DFT results

Within v2-sregTM, AgFeS2 (P63/mmc) is found to have a spin polarization ratio near the Fermi energy of -97.07 % and a maximum spin magnetic moment on a single atom of 0.864 Bohr magnetons.
Within r2SCAN, In$_3$O$_6$V (R3, rhombohedral) (in the ferromagnetic phase) is found to have a spin polarization ratio near the Fermi energy of 97.18 % and a maximum spin magnetic moment on a single atom of 1.811 Bohr magnetons.
Within r2SCAN, Au$_7$CoSi$_2$ (I4/mmm, tetragonal) (remark: doubtful: the run may have ended in a false, metastable or unconverged electronic or spin state) is found to have a spin polarization ratio near the Fermi energy of -65.40 % and a maximum spin magnetic moment on a single atom of 2.100 Bohr magnetons.
Co$_2$FeGa$_3$ (P4/mmm, tetragonal) (+2% (001) biaxial strain) was studied in r2SCAN, where its spin polarization ratio near the Fermi energy equals -12.37 % and its maximum spin magnetic moment on a single atom equals 1.944 Bohr magnetons.
Co$_3$Mo$_2$Ru$_7$ (Pm, monoclinic) was studied in HSE06 (remark: doubtful: the cells may be in different spin or electronic states, so their differences needn't come from the stated change), where its spin polarization ratio near the Fermi energy equals -2.56 % and its maximum spin magnetic moment on a single atom equals 2.104 Bohr magnetons.
LaN$_4$Sm$_3$ (Pm-3m, cubic) (-3.6% strain applied along the [110] axis) was studied in r2SCAN, where its spin polarization ratio near the Fermi energy equals 99.05 %, its maximum spin magnetic moment on a single atom equals 5.056 Bohr magnetons, its energy relative to the unstrained structure equals 14.53 meV/atom and its σ (uniaxial, tension positive) equals -7.794 GPa.
Br$_2$Cl$_4$CsIrRb (I-4m2, tetragonal) (+1.2% (001) biaxial strain) was studied in AM05, where its spin polarization ratio near the Fermi energy equals -62.82 % and its maximum spin magnetic moment on a single atom equals 0.572 Bohr magnetons.
Al$_4$CeIrSn$_2$ (P4/mmm, tetragonal) was studied in r2SCAN, where its spin polarization ratio near the Fermi energy equals 48.21 % and its maximum spin magnetic moment on a single atom equals 1.091 Bohr magnetons.
Within r2SCAN, SrEuHg4Sn4 (P4mm) is found to have a spin polarization ratio near the Fermi energy of 10.19 % and a maximum spin magnetic moment on a single atom of 6.600 Bohr magnetons.
B$_2$Ba$_2$CoO$_6$ (R-3m, rhombohedral) was studied in r2SCAN, where its spin polarization ratio near the Fermi energy equals -100 % and its maximum spin magnetic moment on a single atom equals 2.682 Bohr magnetons.
MnO$_4$TiV (Cm, monoclinic) (under biaxial strain of +1.6% in the (010) plane, other dimensions fixed) was studied in r2SCAN, where its spin polarization ratio near the Fermi energy equals -14.31 % and its maximum spin magnetic moment on a single atom equals 4.384 Bohr magnetons.
Within PBEsol, CrF$_6$Na (Fm-3m, cubic) (in the NaMoF$_6$ lattice) is found to have a spin polarization ratio near the Fermi energy of 100 % and a maximum spin magnetic moment on a single atom of 0.974 Bohr magnetons.
MnFe8Pt2Pd (Amm2) (+2.25% shear strain between [001] and [010]) was studied in r²SCAN+rVV10 (remark: not the ground state), where its spin polarization ratio near the Fermi energy equals -58.17 % and its maximum spin magnetic moment on a single atom equals 3.857 Bohr magnetons.
In the lab, FeSn2 (tetragonal, I4/mcm) shows an ordered moment of 1.6 μB (for Fe, neutron diffraction). iron distannide (FeSn$_2$) (Fddd, orthorhombic) was studied in optB88-vdW, where its spin polarization ratio near the Fermi energy equals -23.63 % and its maximum spin magnetic moment on a single atom equals 2.043 Bohr magnetons.
Co$_3$Ge$_4$RuY$_2$ (P-4m2, tetragonal) was studied in MS0, where its spin polarization ratio near the Fermi energy equals 11.12 % and its maximum spin magnetic moment on a single atom equals 0.746 Bohr magnetons.
Within PBEsol, CeCu2Sn2 (No. 139) is found to have a spin polarization ratio near the Fermi energy of 83.87 % and a maximum spin magnetic moment on a single atom of 0.751 Bohr magnetons.
Gd$_2$InPd$_6$ (P-3m1, trigonal) was studied in r2SCAN, where its spin polarization ratio near the Fermi energy equals 6.54 % and its maximum spin magnetic moment on a single atom equals 7.092 Bohr magnetons.
Within r2SCAN, Ge$_3$MoRu$_4$ (I4/mmm, tetragonal) (remark: doubtful) is found to have a spin polarization ratio near the Fermi energy of 66.60 %.
Within WC, FePt6Ni (P4/mmm) (+1% biaxial strain in the (001) plane) (remark: doubtful) is found to have a spin polarization ratio near the Fermi energy of -23.60 %.
Pt5NiZn4 (P4/mmm) was studied in WC (remark: doubtful), where its spin polarization ratio near the Fermi energy equals -40.63 %.
GaMo$_4$Se$_4$Te$_4$ (F-43m, cubic) (-0.75% (001) biaxial strain) was studied in TM (remark: doubtful: the smearing may have much effect on the result), where its spin polarization ratio near the Fermi energy equals -12.03 % and its maximum spin magnetic moment on a single atom equals 0.190 Bohr magnetons.
CaCuF6 (R-3) was studied in r2SCAN, where its spin polarization ratio near the Fermi energy equals 100 % and its maximum spin magnetic moment on a single atom equals 0.629 Bohr magnetons.
Within rev-vdW-DF2, Pt$_3$Se$_6$Te$_2$V (P3m1, trigonal) (+2% strain applied along the [11-20] axis) is found to have a spin polarization ratio near the Fermi energy of 45.88 %, a maximum spin magnetic moment on a single atom of 1.688 Bohr magnetons, an energy relative to the unstrained structure of 2.306 meV/atom and a σ (uniaxial, tension positive) of 1.808 GPa.
Within WC, CrGeMnV (F-43m, cubic) (-3.6% strain applied along the [110] axis) (remark: doubtful: differences from other cells or methods may come from unequal k-meshes, smearings or other settings) is found to have a spin polarization ratio near the Fermi energy of -54.40 %, a maximum spin magnetic moment on a single atom of 1.181 Bohr magnetons, a MCA energy (positive for easy-axis anisotropy) of -0.005 meV/atom and a MCA energy density (+ easy axis, − easy plane) of -0.066 MJ/m³.